First-principles data

We ran RPBE on r²SCAN+rVV10 geometries on a short-circuited RhAl(110)/wurtzite AlN(0001)/RhAl(110) capacitor (8 cation planes thick, CsCl-type RhAl strained to fit the film, abrupt single-domain model, polarized from bottom to top, with one N vacancy in the outermost layer at the top interface, one per 83 Å², neutral cell) (remark: not checked against measurements; the electrode is strained by up to 6.4%) and found that its uncorrected energy cost of creating a vacancy, taking N2 at 0 K as the reference state is 2.58 eV. We ran LDA on r²SCAN+rVV10 geometries on a shorted capacitor of polar (Pca21) HfO2 (111) between Ru(0001) electrodes (6 cation planes thick, hcp Ru strained to fit the film, abrupt single-domain model, polarization counted from cubic fluorite, polarized from bottom to top, with one O vacancy just above cation plane 5 from the bottom (by its place in the cubic fluorite), on a site that is fourfold in the bulk, one per 45 Å², neutral cell) (remark: not checked against measurements; includes a slide or shear of the stack) and found that its uncorrected energy cost of creating a vacancy, taking O2 at 0 K as the reference state is 6.31 eV. We ran PBEsol on r²SCAN+rVV10 geometries on (0001)-oriented wurtzite AlN between shorted (111)-oriented aluminum electrodes (8 cation planes thick, fcc Al strained to fit the film, abrupt single-domain model, polarized from bottom to top, with one N vacancy in the layer of cation plane 2 from the bottom, one per 58 Å², neutral cell) (remark: not checked against measurements; an electrode reconstructed) and found that its uncorrected energy cost of creating a vacancy, taking N2 at 0 K as the reference state is 4.97 eV.